r2SCAN on r2SCAN+rVV10 geometries run on bare InP(110), surface P atom (bonded to 3 In, and to F of the adsorbate; 0.5 Å below the adsorbate-free surface's top heavy atom) beside reacted SF6 (split into F3S (with no bond to the surface), 2 × F (on In) and F (on P)), coverage 0.68 per nm² (remark: other products may be lower) finished: Bader charge of P (ground state) = 0.14 e, Bader charge of P (with the core hole, counting its charge) = 0.09 e
r2SCAN run on GaP, Tc-on-Ga substitution, net charge 0 e finished: Bader charge of P (mean over 4 atoms 2.3 Å from the defect's centre) = -0.67 e, Bader charge of Ga (mean over 9 atoms 3.8 Å from the defect's centre) = 0.78 e, Bader charge of Ga (mean over 3 atoms 3.9 Å from the defect's centre) = 0.78 e